DFT results

- Al1 In1 N4 Sc2 [Cm]: r²SCAN+D3(BJ)-ATM ΔH_f -1.38 eV atom⁻¹
- Cd3 S2 Te1 [C2/m], +0.75% shear strain between [010] and [100]: GGA-PBEsol average nearest-neighbour interatomic distance 2.691 Å, shortest S nearest-neighbour distance 2.631 Å, maximum first-shell S–neighbour separation r_max 2.920 Å
- ThSi (thorium monosilicide) [P6_3/mmc], +3% uniaxial strain along [0001], other dimensions held: r2SCAN meta-GGA computed band gap E_g 0.00 eV
- Al4 As3 Sb1 [R3m], -1% biaxial strain in the (0001) plane: GGA-PBE computed smallest direct gap 0.628 eV
- GaAl2P3 [P3m1]: GGA-PBE static dielectric constant 11.2
- Pb3 Pd8 Si1 [P-6m2], at 4 GPa: r2SCAN meta-GGA lattice parameter a 4.497 Å, length of lattice vector c 11.52 Å, density ρ 12.35 g/cm3, average nearest-neighbour interatomic distance 2.612 Å, shortest Pb nearest-neighbour distance 2.597 Å, maximum first-shell Pb–neighbour separation r_max 3.066 Å
- Ge3 La2 Ru6 Si1 [P-6m2], -3.6% biaxial strain in the (0001) plane: PET-MAD-S 1.6 (machine-learned potential) energy relative to the unstrained structure 32.15 meV per atom, mean in-plane stress σ_∥ (positive = tensile) -9.050 GPa
- B2 N1 P1 [P3m1]: PET-OMat-S (machine-learned potential) volume 8.8 Å3/atom